Simulation summary

compound	symmetry	method	remark	result
Zr2AgCu3	No. 156	SevenNet-0 (machine-learned potential)	-	C11 97.75 GPa; C12 108.9 GPa; C13 89.53 GPa; C33 193.2 GPa; C44 32.21 GPa
CoAl3	P4/mmm	PET-OMat-S (machine-learned potential)	-	C11 221.5 GPa; C12 83.72 GPa; C13 27.18 GPa; C33 156.8 GPa; C44 -19.67 GPa
Cu3Co	No. 123	PET-OMat-S (machine-learned potential)	-	C11 285.6 GPa; C12 19.34 GPa; C13 137.1 GPa; C33 215.9 GPa; C44 97.04 GPa
GaScO3	No. 160	SevenNet-0 (machine-learned potential)	doubtful: the cell is unstable against strain in DFT	C11 227.3 GPa; C12 216.7 GPa; C13 65.23 GPa; C33 289.6 GPa; C44 46.60 GPa
TiGe	F-43m	PBEsol	doubtful: the cell is unstable against strain in DFT	C11 50.40 GPa; C12 70.26 GPa; C44 -19.44 GPa
CdSnSe2	No. 115	PBEsol	doubtful: the cell is unstable against strain in DFT	C11 48.68 GPa; C12 32.86 GPa; C13 40.65 GPa; C33 53.76 GPa; C44 -57.29 GPa
InSbSTe2	No. 160	PBE+D3(BJ)	doubtful: the cell is unstable against strain in DFT	C11 67.10 GPa; C12 44.41 GPa; C13 26.31 GPa; C33 37.49 GPa; C44 -1.65 GPa
Li2AuAs	No. 225	SevenNet-0 (machine-learned potential)	doubtful: the cell is unstable against strain in DFT	C11 16.19 GPa; C12 57.59 GPa; C44 19.71 GPa